Simulation summary

| Formula | Symmetry | Functional | Bulk elastic modulus [GPa] |
|---|---|---|---|
| Ag(O₂)F | C222₁, No. 20 | r2SCAN meta-GGA | 24 |
| Na2SnO3 | C2/c | r2SCAN meta-GGA | 94 |
| V₆RhCu | Pm3̄, No. 200 | r2SCAN meta-GGA | 215 |
| Y₂NbMnSi₂ | P4̄m2, No. 115 | r2SCAN meta-GGA | 94 |
| Sr₂AuP | Fm3̄m, No. 225 | r2SCAN+rVV10 | 52 |
| Cd₂Ge₂As₃P | C2, No. 5 | r2SCAN+rVV10 | 67 |
| BaY₂Si₂S₈ | Cc, No. 9 | r2SCAN meta-GGA | 44 |
| RhAuBi₂ | P3̄m1, No. 164 | r2SCAN meta-GGA | 96 |
| FeRhIrPd | P4mm, No. 99 | r2SCAN meta-GGA | 233 |
| TiTaMo₄ | Cmmm, No. 65 | r2SCAN meta-GGA | 229 |
| Ti₄PdAl₅ | P4/mmm, No. 123 | r2SCAN meta-GGA | 123 |
| MgRuSi | Pnma, No. 62 | r2SCAN meta-GGA | 145 |
| Mn₄GaC₂As | P6̄m2, No. 187 | r2SCAN meta-GGA | 156 |
| SrAu₂GaGe | P4/nmm, No. 129 | r2SCAN meta-GGA | 81 |
| LaIr2B2N | I4/mmm | r2SCAN meta-GGA | 240 |
| MgIrPdAl | F-43m | r2SCAN meta-GGA | 171 |
| Hg2CdS3 | Cmc21 | r2SCAN+rVV10 | 62 |
| K2Zn2Si8O19 | C2 | r2SCAN meta-GGA | 50 |
| CrAsSe | P2₁3, No. 198 | r2SCAN meta-GGA | 89 |
| Ba₇InSb₂O₂ | I4/mmm, No. 139 | r2SCAN+rVV10 | 38 |
| LaBi₂O₄Te | P4/mmm, No. 123 | r2SCAN meta-GGA | 60 |
| LuCr₄Al₈ | I4/mmm, No. 139 | r2SCAN meta-GGA | 99 |
| CaFe2Si4O12 | C2 | r2SCAN+U | 120 |
| SrAg₄Au₂ | Cmmm, No. 65 | r2SCAN meta-GGA | 79 |
| Ca₄Ag₃In | R3̄m, No. 166 | r2SCAN meta-GGA | 40 |
| Ba₂Sr₃As₄ | P2₁/c, No. 14 | r2SCAN+rVV10 | 41 |
| GaCrSe₃ | Cmc2₁, No. 36 | r2SCAN+rVV10 | 41 |
| BaIn₂F₈ | C2/m, No. 12 | r2SCAN meta-GGA | 106 |
| Ti₄N₃ | C2/m, No. 12 | r2SCAN meta-GGA | 238 |
| Cu7Al | Fm-3m | r2SCAN meta-GGA | 156 |
| Na₃Pr(BO₃)₂ | P2₁/c, No. 14 | r2SCAN meta-GGA | 66 |
| Sc₂Pd₄ZnSn | R3̄m, No. 166 | r2SCAN meta-GGA | 136 |